{"compound": "ScHf4TaGe4", "space_group": "Pm", "method": "r2SCAN, intrinsic part, bands filled at 300 K", "r2SCAN SHC [ħ/e S/cm]": -386, "r2SCAN spin Hall conductivity with spin polarization parallel to the spin current [ħ/e S/cm]": 290}
{"compound": "Ba5Rh6O18", "space_group": "Im-3", "method": "r2SCAN", "remark": "the magnetic order is undecided", "net spin moment [μB per atom]": 0.0}